r2SCAN on HSE06 geometries gives the magnesium–magnesium complex (Mg_{Al}–Mg_{Al}) in theta-Al₂O₃ (charge 0, spin 1, on the Al site with 6 O at a mean 1.93 Å and the Al site with 6 O at a mean 1.93 Å, about Ci symmetry, nucleus: O with 3 Al at 1.77 to 1.88 Å, 2.61 Å from the atom with the most spin, mean of 2 alike) a ¹⁷O quadrupolar coupling constant C_Q of 3.29 MHz and an atomic spin population (Voronoi partitioning) of 0.067 electrons.
r2SCAN on HSE06 geometries gives the yttrium–hydrogen complex (Y_{Hf}–Hᵢ) in polar orthorhombic HfO₂ (Pca2₁) (charge -1, spin 1/2, about C1 symmetry, nucleus: O with 4 Hf at 2.12 to 2.25 Å and 1 H at 2.32 Å, 2.32 Å from the atom with the most spin) (remark: this charge is never the stable one; the electron may be partly the host's own) a ¹⁷O quadrupolar coupling constant C_Q of -1.37 MHz and an atomic spin population (Voronoi partitioning) of 0.043 electrons.
r2SCAN on HSE06 geometries gives the carbon–titanium complex (C_{O}–Ti_{Zr}) in monoclinic ZrO₂ (P2₁/c) (charge -1, spin 1/2, on the O site with 4 Zr at a mean 2.21 Å, about C1 symmetry, nucleus: O with 3 Zr at 2.10 to 2.23 Å and 1 Ti at 2.42 Å, 2.66 Å from the atom with the most spin) (remark: this charge is never the stable one) a ¹⁷O quadrupolar coupling constant C_Q of -1.19 MHz and an atomic spin population (Voronoi partitioning) of 0.027 electrons.
HSE06 gives the yttrium–vacancy complex (Y_{Hf}–V_{O}) in HfZrO₄ (Pc) (polar orthorhombic phase, Hf and Zr in alternate (001) planes, charge 0, spin 1/2, on the O site with 2 Hf and 1 Zr at a mean 2.11 Å, about C1 symmetry, nucleus: O with 2 Hf at 2.08 to 2.34 Å and 2 Zr at 2.17 to 2.22 Å, 2.22 Å from the atom with the most spin) (remark: the sign means little, as η is near 1) a ¹⁷O quadrupolar coupling constant C_Q of 0.95 MHz and an electric field gradient asymmetry parameter of 0.99.